Simulation summary

r²SCAN run on La2MnIr3P4 [P-4m2, tetragonal] finished: Mn spin moment magnitude (with SOC) = 3.53 μ_B